Calculated properties

1. CdHgSe₂ (P-4m2): PET-OMAD-S (machine-learned potential) modulus of rigidity (Hill average) 14.59 GPa, isotropic Young's modulus in the Voigt–Reuss–Hill (VRH) scheme 39.93 GPa, single-crystal elastic constant C11 75.65 GPa, single-crystal elastic constant C12 31.53 GPa, single-crystal elastic constant C13 45.33 GPa, single-crystal elastic constant C33 60.68 GPa
2. Y₂Ga₂AlN₅ (R-3m): MACE-MPA-0+D3(BJ) (machine-learned potential) min. optical phonon freq. at Γ (imag. as negative) -108.7 cm-1
3. AuMg₄As₃ (P-6m2): PET-OMAD-S (machine-learned potential) mean atomic volume 21.6 Å³/atom
4. VGe₃ (Pm-3n), uniaxial strain ε = -1.5% along [111]: DFT (PBE) (remark: doubtful) DOS spin polarization near EF -36.82 %
5. NiO, ultrathin sheet: WC magnetic moment per atom 0.50 μB per atom
6. Ti4Ni3P8 (P-4m2): SevenNet-l3i5 (machine-learned potential) mean atomic volume 13.3 Å³/atom
7. Ta2Nb2AsP3 (Cm), +2.4% biaxial strain in the (010) plane: PET-MAD-S 1.6 (machine-learned potential) mean atomic volume 16.7 Å³/atom
8. Mn₂SeTe (P-6m2), uniaxial strain ε = -2.4% along [0001]: DFT (PBEsol) (remark: doubtful) mean density of states in a window of roughly ±0.2 eV centred on EF 0.292 states/eV per atom
9. Na2O (Pn-3m), on the lattice of Ag2O: SevenNet-l3i5 (machine-learned potential) single-crystal elastic constant C11 36.63 GPa, single-crystal elastic constant C12 55.80 GPa, single-crystal elastic constant C44 4.08 GPa
10. Lu₂GaAlO₆ (Cm): DFT (PBEsol) (remark: doubtful) directionally averaged hole effective mass (harmonic mean) 1.074 m0
11. Na3AsP2H18 (P-3m1), +1.5% biaxial strain in the (10-10) plane: DFT (PBE) cell length c 6.180 angstrom, crystallographic density Dx 1.641 g cm⁻³, average nearest-neighbor distance ⟨dNN⟩ 1.656 angstrom, shortest center-to-vertex distance in the As coordination polyhedron 1.634 angstrom, longest As–neighbour distance in the first coordination sphere 1.634 angstrom
12. CrFe₃V₄O₁₆ (C2): PBE+U maximum atom-resolved spin moment 4.310 Bohr magnetons
13. InGa₅PAs₅ (Cm), +3% biaxial strain in (010), no Poisson relaxation: MACE-MPA-0+D3(BJ) (machine-learned potential) strain energy Es 20.75 meV per atom, average in-plane normal stress (+ tensile, − compressive) 4.377 GPa
14. orthorhombic BaTiO₃, +2.4% biaxial strain in (100), no Poisson relaxation: GW (G0W0@PBEsol) calculated band-gap energy 4.40 eV [measured: BaTiO3 (P4mm): band gap = 3.3 eV (n-type)]
15. Mn₂STe (Cm): optB88-vdW mean atomic volume 23.6 Å³/atom
16. In₂GaAlO₆ (P-6m2), -2.25% biaxial strain in (0001), no Poisson relaxation: WC (remark: doubtful) directionally averaged hole effective mass (harmonic mean) 1.956 m0
17. LaIr₃Ge₂ (P6/mmm), uniaxial strain ε = -1.5% along [1-100]: AM05 calculated band-gap energy 0.00 eV
18. Gd₃Mn₆Co₅B₄ (P6/mmm): PBE+U magnetic moment per atom 0.39 μB per atom
19. Y₂FeAlO₆ (P4/mmm), at the lattice parameters of La₂FeAlO₆: DFT (PBE) mean density of states in a window of roughly ±0.2 eV centred on EF 0.283 states/eV per atom, DOS spin polarization near EF -58.58 %
20. Co2ZrWO8 (Amm2): DFT (PBEsol) (remark: not the ground state) maximum atom-resolved spin moment 2.854 Bohr magnetons
21. Zn₂HfSnO₆ (R3): SevenNet-l3i5+D3(BJ) (machine-learned potential) E_form -2.15 eV/atom
22. VP₂O₇ (P2₁/c), (001) in-plane biaxial strain of -0.8%: DFT (PBEsol) magnetic moment per atom 0.10 μB per atom
23. In₂Ga₆Se₅S₃ (P3m1), (0001) in-plane biaxial strain of -0.75%: PBE+D3(BJ) strain energy Es 1.141 meV per atom, average in-plane normal stress (+ tensile, − compressive) -0.834 GPa
24. Al4PSb3 (Pmm2), -1% biaxial strain in the (001) plane: DFT (PBEsol) longest Sb–neighbour distance in the first coordination sphere 2.682 angstrom, εzz (z normal to the (001) plane) 1.017 %